compound, space group, method, remark, resistivity due to electron-phonon scattering at 300 K [μΩ·cm], electron MFP for e-ph scattering ℓe-ph(300 K) [nm]
FeIr, P4/mmm, "phonons alone in PBEsol, with the spins held in order, at 300 K", -, 19.06, 4.2
Mn₃Co₂, I4/mmm, "phonons alone in PBEsol, with the spins held in order, at 300 K", relaxed again to a volume 8% smaller than its try's, 63.05, 5.0